* CrAgSrTe3 (010) surface (P2_1/m, monoclinic), 6.3 Å thin film: r2SCAN magnetic moment per atom 0.50 μ_B/atom
* CoUBa2O6 (Fm-3m, cubic): r2SCAN magnetic moment per atom 0.30 μ_B/atom
* TbPo (Fm-3m): HSE06 magnetic moment per atom 3.13 μ_B/atom
* NiDySb2 (100) surface (P4/nmm, tetragonal), 4.3 Å thin film: PBEsol magnetic moment per atom 1.15 μ_B/atom